{"compound": "reaction SiH2I2* → SiHI2* + H* on Si-terminated MnP-type RhSi(011) (axes b < a < c) precovered with 4.4 CH2CHCH2 per nm²", "system": "slab cell with a surface area of 1.58 nm²", "method": "rev-vdW-DF2", "remark": "the barrier may be too low, as DFT didn't follow the whole path", "Si–H distance in the transition state, breaking bond [Å]": 2.10, "TS imaginary mode frequency with a frozen slab (absolute value) [cm⁻¹]": 578, "transition-state net Bader charge of the adsorbate [e]": -0.30, "ZPVE correction to the forward barrier height [eV]": -0.13}
{"compound": "overall reaction MoCl5(g) + (5/3) Al(CH3)3(g) → Mo(s) + (5/3) AlCl3(g) + (5/2) C2H6(g)", "method": "ωB97M-V with measured sublimation enthalpies", "remark": "this method missed its lab check", "ΔH_r at 298 K [eV]": -7.43}
{"compound": "wurtzite aluminum nitride", "system": "pair made of a Ge dopant on an Al site and a vacant Al site, charge 0, spin 1, about C1 symmetry, nucleus: N with 3 Al at 1.87 to 1.88 Å, with the most spin", "method": "HSE", "principal component of A(¹⁴N) with the smallest absolute value [MHz]": -3.17, "intermediate-magnitude principal value of the ¹⁴N hyperfine tensor [MHz]": -3.42, "¹⁴N HFC tensor principal value of greatest magnitude [MHz]": 51.7, "core contribution to A_iso(¹⁴N) [MHz]": -18.2}
{"compound": "amorphous multicomponent oxide with In, Ga and Zn cations in a mole ratio of 4:2:3", "system": "In atom (bonded to 6 O; 3.83 Å from the defect) at an O vacancy with one H 3.4 Å away (charge -1; as H on metal; the missing O was bonded to 1 In, 1 Ga and 2 Zn; the metals nearest to the vacant site are In at 1.4 Å, In at 2.1 Å, In at 2.1 Å, Zn at 3.0 Å and Ga at 3.4 Å)", "method": "r²SCAN", "remark": "not checked against measurements; a learned potential made the glass; metals trap two of the electrons, and in HSE06 such forms are almost never as stable as charge +1; without the cell's charged background, about 0.2 eV higher per unit of positive charge; with the core hole its sign may differ", "In 1s binding energy shift in the initial-state approximation, relative to the In mean in the pristine film [eV]": -0.18, "In 1s binding energy shift in the initial-state approximation, relative to the same atom without the defect [eV]": -0.04}
{"compound": "α-quartz SiO2", "space_group": "P3221", "system": "F on O's site next to Hf on Si's site, charge 0, spin 1/2, about C1 symmetry, nucleus: O with 1 Si at 1.60 Å and 1 Hf at 1.92 Å, 3.55 Å from the atom with the most spin", "method": "HSE", "remark": "this charge is never the stable one", "isotropic hyperfine interaction with the oxygen-17 nucleus [MHz]": -9.38, "anisotropic part b of the ¹⁷O hyperfine interaction (A∥ = a_iso + 2b) [MHz]": -1.53, "¹⁷O quadrupolar coupling constant C_Q [MHz]": -3.13, "asymmetry parameter of the electric-field-gradient (EFG) tensor": 0.18, "spin density integrated over the atom's Voronoi cell [electrons]": 0.026, "PAW-sphere s spin population of the atom [electrons]": 0.001}
{"compound": "HfZrO4", "space_group": "Pc", "system": "La on Zr's site next to Ta on Hf's site, polar orthorhombic phase, Hf and Zr in alternate (001) planes, charge -1, spin 1/2, about C1 symmetry, nucleus: Zr with 7 O at 2.04 to 2.26 Å, 3.45 Å from the atom with the most spin", "method": "PBEsol on HSE06 geometries", "remark": "hardly checked against measurements for such a metal; the isotropic part is numerically unsure by about 3 MHz; the isotropic part lacks core polarization", "⁹¹Zr Fermi contact term A_iso [MHz]": -6.99}
{"compound": "(-111)-oriented monoclinic HfO2 with a hydroxylated surface holding 2.3 terminal OH, 2.3 bridged OH and 2.3 H2O per square nanometre", "system": "surface O atom (bonded to H and Hf, and to In of the adsorbate; accepting an H bond from O; 0.3 Å below the adsorbate-free surface's top heavy atom) beside the adsorbed product of the step O-H* + InMe3 → O-InMe2* + CH4, 0.76 nm⁻² coverage", "method": "HSE06 ΔSCF on r²SCAN+rVV10 geometries", "remark": "its lab check passed, but had no case like this; the product may have lower forms", "O 1s core ionization energy (relative to the vacuum level of the surface with no adsorbate, calibrated using one experimental peak) [eV]": 536.37, "O 1s core-level shift with respect to the substrate line [eV]": 1.65}
{"compound": "La2O3(0001) (hexagonal, hydroxylated, 10.0 OH/nm²)", "system": "surface O atom (bonded to 2 La, and to Zr of the adsorbate; 0.1 Å below the adsorbate-free surface's top heavy atom; one of 2 alike) beside the adsorbed product of the step O-H* + O-Zr(NMe2)3* → (O)2Zr(NMe2)2* + HNMe2 (earlier: Zr(NMe2)4 binds at O-H and loses NMe2 as HNMe2), 0.83 nm⁻² coverage", "method": "PBEsol ΔSCF on r²SCAN+rVV10 geometries", "remark": "its lab check passed, but had no case like this; one of several forms of this termination; the surface is metastable, as it has a lower form; the substrate's O line converged slowly; the product may have lower forms; a little less sure, as it converged slowly", "O 1s core-level shift with respect to the substrate line [eV]": 0.29}
{"compound": "otherwise clean InN(10-10)", "system": "reaction H2(g) + CH3* → H* + CH4(g) (exchange with a surface group; the molecule's H atom bonds to the surface group's C atom, and the rest of the molecule stays on the surface) at a surface In atom, a neighbouring N bears H, 1.61 nm² cell", "method": "r²SCAN+rVV10", "transition-state Bader charge of the reacting In atom [e]": 1.56, "transition-state Bader charge of the reacting C atom [e]": -0.40}
{"compound": "ordered Ga0.125Al0.875N", "space_group": "Cm", "system": "Au dopant on a Ga site, atomically ordered alloy", "method": "r²SCAN with HSE06 band edges", "lowest thermodynamically stable charge state [e]": -2}
{"compound": "gaseous YCl3(C2H4)", "system": "name: trichloro(ethylene)yttrium", "method": "G0W0@ωB97X-D3(BJ)//ωB97X-D3(BJ)", "remark": "not checked against measurements", "binding energy of occupied level 1 counted down from the HOMO, degenerate levels counted once [eV]": 11.4, "binding energy of occupied level 2 counted down from the HOMO, degenerate levels counted once [eV]": 11.6, "binding energy of occupied level 3 counted down from the HOMO, degenerate levels counted once [eV]": 12.2, "binding energy of occupied level 4 counted down from the HOMO, degenerate levels counted once [eV]": 12.5, "binding energy of occupied level 5 counted down from the HOMO, degenerate levels counted once [eV]": 13.0, "binding energy of occupied level 6 counted down from the HOMO, degenerate levels counted once [eV]": 14.9}
{"compound": "Si(111) slab with every first-layer Si singly terminated by Cl", "system": "surface Si atom (bonded to 3 Si, and to Si of the adsorbate; 1.9 Å below the adsorbate-free surface's top heavy atom) beside reacted Si2H6 (split into SiH3 (on Si) and ClH3Si (with Cl from the slab, with no bond to the surface)), 0.87 nm⁻² coverage", "method": "r²SCAN ΔSCF on r²SCAN+rVV10 geometries", "remark": "its lab check passed, but had no case like this; other products may be lower", "Si 2p3/2 core ionization energy (relative to the vacuum level of the surface with no adsorbate, calibrated using one experimental peak) [eV]": 104.99, "Si 2p3/2 core-level shift with respect to the substrate line [eV]": -0.08, "initial-state term of ΔE_B(Si 2p3/2) relative to the substrate line [eV]": -0.20, "final-state (screening) contribution to the Si 2p3/2 binding energy shift from the substrate line [eV]": 0.12}